Simulation summary

r²SCAN+rVV10 run on monoclinic CuN2O6 (P21/c) finished: density ρ = 2.99 g/cm³, E_compound − E_competing phases = 30 meV/atom, cohesive energy = 3.81 eV atom⁻¹
r²SCAN+D4 run on monoclinic BrCl4P (Cm) finished: atomic volume = 30 Å^3/atom
r²SCAN run on tetragonal GeIrLaRhSn (P4/nmm) finished: calculated band-gap energy = 0.0 eV
r²SCAN run on FeCoAl5 (Cm) finished: bulk modulus = 121 GPa